| formula | system | method | remark | result |
|---|---|---|---|---|
| Si dangling bond (backed by three O) with added O near the interface of SiO2 on the polar faces of 4H-SiC | d = 4.6 Å into a-SiO2 from interface 1, 4H-SiC(0001) Si face / a-SiO2 | HSE | one site in one model; the site was built around H, so may be tight; a lower structure may be missing; the passivant also bonds to other atoms; not checked against measurements | reaction energy ΔE for passivation with O2 molecules as the atom reservoir (ΔE < 0 if exothermic, EF at midgap in 4H-SiC) -2.80 eV; passivation reaction energy (negative if exothermic) from H2O, releasing H2 (Fermi level at mid-gap of 4H-SiC) -0.19 eV |
| regular near-interface Si-Si bond in SiO2/Si(001) after O addition (model 3) | 1.6 Å deep in Si, measured from interface 1 | HISS | one site in one model; not checked against measurements | passivation reaction energy referenced to molecular O2 (EF at Si mid-gap, negative = exothermic) -4.56 eV; passivation reaction energy (negative if exothermic) from H2O, releasing H2 (Fermi level at mid-gap of Si) -1.80 eV |
| Ga dangling bond (backed by three N) with added O near the interface of SiO2 on the polar faces of GaN | d = 0.6 Å into GaN, interface 1: Ga-polar GaN(0001)/SiO2 | HISS | one site in one model; the site was built around H, so may be tight; a lower structure may be missing; the passivant also bonds to other atoms; not checked against measurements | final-minus-initial energy of the passivation reaction, exchanging atoms with molecular O2, at EF = Ev + Eg/2 of GaN -0.76 eV; passivation reaction energy (negative if exothermic) from H2O, releasing H2 (Fermi level at mid-gap of GaN) 2.00 eV |
| Si dangling bond (backed by two Ge and one O) with added O near the interface of HfO2/SiO2 on Si0.75Ge0.25(001) strained to Si | d = 0.4 Å from interface 4 into Si0.75Ge0.25, lower Si0.75Ge0.25(001)/SiO2 interface | r²SCAN | one site in one model; the site was built around H, so may be tight; a lower structure may be missing; the passivant also bonds to other atoms; includes a wider rearrangement of the stack; not checked against measurements | final-minus-initial energy of the passivation reaction, exchanging atoms with molecular O2, at EF = Ev + Eg/2 of Si0.75Ge0.25 -4.00 eV; passivation reaction energy (negative if exothermic) from H2O, releasing H2 (Fermi level at mid-gap of Si0.75Ge0.25) -1.52 eV |
| Se vacancy with added O near the interface of amorphous HfO2 on monolayer WSe2 | within 1L WSe2, 1.6 Å away from interface no. 1 | HISS | one site in one model; not checked against measurements | passivation reaction energy (negative if exothermic) exchanging atoms with O2 molecules (Fermi level at mid-gap of monolayer WSe2) -4.48 eV; passivation reaction energy (negative if exothermic) from H2O, releasing H2 (Fermi level at mid-gap of monolayer WSe2) -1.72 eV |